DFT-r2SCAN predicts that Al3BS6 [P6_3] has an incompressibility of 33 GPa.